Cl(ads) on Ir(111) predosed with O to 5.8 atoms per nm², surface cell area 1.03 nm²
functional: rev-vdW-DF2
nearest-neighbour Cl_ads–Ir_surf distance: 2.31 Å